Simulation summary

At the GGA-PBEsol level, the (001) surface plane of TiIrZn2 intermetallic (No. 11) (10.0 Å film) shows a surface energy σ of 1.48 J m-2.

According to PBEsol+DMFT, zirconium aluminum chromium oxide (Zr6AlCrO2) (No. 38) has a max. long-lived d moment (PM state) of 0.738 Bohr magnetons, a largest equal-time local magnetic moment of any d shell of 2.254 Bohr magnetons and a quasiparticle mass enhancement of 1.175.

According to HSE, a neutral vacant Ga site (VGa) (2-fold site) in BaCo2Ga9 intermetallic (No. 191) (24-atom cell, from the pure elements) (remark: doubtful: it includes the strain energy of another functional's geometry) has a defect formation energy of 2.06 eV.

At the vdW-DF3-opt1 level, a Cr atom occupying a Mo lattice site (CrMo) (next to 2 Mo, 4 Nb and 2 Ti) in TiNb2Mo5 intermetallic (No. 139) (5% Cr) (remark: doubtful: the k-mesh, or the interpolation on it, may be too coarse) shows a DOS near E_F (about ±0.4 eV) of 0.805 states/eV per atom.

According to GGA-PBEsol, wurtzite CdO has a G_VRH of 16.11 GPa, an E_Hill of 45.91 GPa, a stiffness matrix element C11 of 137.5 GPa, a stiffness matrix element C12 of 105.2 GPa, a stiffness matrix element C13 of 91.23 GPa and a stiffness matrix element C33 of 101.6 GPa.

At the AM05 level, ordered LiAl0.5Ga0.5Se0.5Te1.5 (No. 1) shows a directional harmonic mean hole mass ⟨1/m_h*⟩⁻¹ of 0.421 m0 and a mixing enthalpy with respect to C2 Li2Al2SeTe3 and C2 Li2Ga2SeTe3 of 0.607 meV per atom.

At the r²SCAN level, Sc2AsPO8 (Amm2) shows a bulk modulus K of 93 GPa.

At the GGA-PBEsol level, Zr2Sn intermetallic (No. 129) shows a DOS near E_F (about ±0.4 eV) of 0.787 states/eV per atom.

At the r²SCAN level, Mn substituting for Cu in CoNi2Cu (P4/mmm) (1 in 8) shows a DOS near E_F (about ±0.4 eV) of 0.775 states/eV per atom, a spin polarization P close to the Fermi level of -62.43 %, a net μ_spin per cell of 28.64 Bohr magnetons and a highest spin magnetic moment among all atomic sites of 3.687 Bohr magnetons.

According to r2SCAN+D4, ordered Ca5N2Se1.5S0.5 (No. 1) has a mean atomic volume of 21.3 Å^3/atom.

According to PBEsol+DMFT, a Ta atom occupying a Mn lattice site (TaMn) (site 1 of 2) in ZnMnSiO5 (No. 2) (1 in 4) (remark: not the ground state) has a max. long-lived d moment (PM state) of 3.452 Bohr magnetons and a largest equal-time local magnetic moment of any d shell of 3.588 Bohr magnetons.

At the r²SCAN level, Ba2SrSnO (P4/mmm) (remark: doubtful: the cell and its end members may not have kept one structure) shows a mixing enthalpy with respect to Pm-3m Ba3SnO and Pm-3m Sr3SnO of 22.87 meV per atom.